DFT results

TiTaRuAl (P4mm) by r2SCAN meta-GGA (remark: without LO-TO splitting) => highest-frequency Γ mode without LO–TO splitting 293 1/cm